Simulation summary

## Mn$_{5}$CoZn$_{4}$ [#123]
r²SCAN+rVV10 results
magnetization M: 1.99 μB/atom

## Pd3PtNi6 [Pm], Pm order with 54% unlike pairs
DFT-r2SCAN results
cell parameter a: 6.340 Å
unit cell dimension b: 2.660 Å
c-axis length: 7.694 Å
volumetric mass density: 11.41 g/cc
average nearest-neighbor distance ⟨d$_{NN}$⟩: 2.494 Å

## CsLiHg$_{4}$Bi$_{2}$ [#156]
MACE-MPA-0 (machine-learned potential) results
elastic tensor component C$_{44}$: 1.66 GPa
polycrystalline Poisson's ratio ν (Hill average): 0.406
longitudinal sound speed in the polycrystalline material: 1.308 km/s
isotropic aggregate V$_{S}$: 0.521 km/s
θ$_{D}$ from the mean sound velocity: 54.27 K

## full-Heusler TiFe$_{2}$Ge
DFT-r2SCAN results
shear modulus (VRH average): 148.5 GPa
modulus of elasticity (Hill average): 367.8 GPa
elastic tensor component C$_{11}$: 429.4 GPa
elastic tensor component C$_{12}$: 137.3 GPa
elastic tensor component C$_{44}$: 150.1 GPa

## MnPt$_{2}$Ni$_{3}$ [#47], at p = 4 GPa
DFT-r2SCAN results
atomic volume: 12.6 Å^3/atom

## half-Heusler UPtSn
DFT-r2SCAN results
density of states N(E) averaged over approximately E$_{F}$ ± 0.2 eV: 2.271 states/eV per atom
average Fermi velocity: 0.694 10⁵ m/s
spin polarization near the Fermi level: 95.81 %
highest spin magnetic moment among all atomic sites: 1.978 μB

## Sc6S [P-31m]
TASK results
density of states N(E) averaged over approximately E$_{F}$ ± 0.2 eV: 1.043 states/eV per atom

## Mg$_{2}$SiO$_{4}$ [#164], -1.6% equibiaxial strain in (0001)
DFT-PBEsol results
effective mass of electrons: 0.41 m_0